Computed values

Crystal; Symmetry; System; Theory; Remark; Result
LiCo2GaSe4; I-42m; -; PBEsol+SOC; -; "highest spin magnetic moment among all atomic sites 2.049 μ_B; largest orbital moment magnitude on any atom 0.167 μ_B"
tetragonal PbHgCu2Te4; I-42m; -; r2SCAN+SOC; doubtful: it includes the strain energy of another functional's geometry; formation energy from the elements -0.16 eV atom⁻¹
SrPb5Si2Cl4; C2/m; -; HSE06; doubtful: the cell and its end members may not have kept one structure; Sr3SiCl2–Pb3SiCl2 mixing energy (Immm endmembers as reference) -84.73 meV per atom
trigonal LuLi3As2; P-3m1; -; PBEsol; -; "elastic stiffness c44 52.27 GPa; Voigt-Reuss-Hill Poisson ratio ν_VRH 0.167; polycrystalline longitudinal sound velocity 4.667 km/s; polycrystalline transverse sound velocity 2.950 km/s; ΘD (elastic) 380.1 K"
Hg3S2Se; Imm2; -; LDA; -; "shear modulus (VRH average) 15.55 GPa; polycrystalline Young's modulus (Hill) 43.08 GPa; Voigt-Reuss-Hill Poisson ratio ν_VRH 0.385; polycrystalline longitudinal sound velocity 3.227 km/s; polycrystalline transverse sound velocity 1.397 km/s; ΘD (elastic) 158.8 K"
monoclinic NiFeCo2Zr2; C2/m; constrained to the Zr2Co2NiPd lattice; MGGAC; -; net magnetization 0.65 μB per atom
cubic ZnAu; P213; -; vdW-DF-cx; doubtful: the k-mesh, or the interpolation on it, may be too coarse; electronic density of states near the Fermi level (within about 0.2 eV) 0.228 states/eV per atom
LaAu2AgZn2; P-3m1; on the lattice of SrAu2AgZn2; mBEEF; -; electronic density of states near the Fermi level (within about 0.2 eV) 0.590 states/eV per atom
rhombohedral Zn4HgSSe4; R3m; -; TASK; -; hole conductivity effective mass (directional harmonic mean) 0.424 m_e
tetragonal YCaSe2; P4/mmm; -; LDA; -; ΘD (elastic) 345.8 K
tetragonal ZnNbSc2; P4/mmm; -; PBEsol; -; lowest ω_opt(Γ) (< 0 if imaginary) 118.9 cm-1
orthorhombic CrHf2N3; Immm; -; SCAN; -; computed band gap 0.00 eV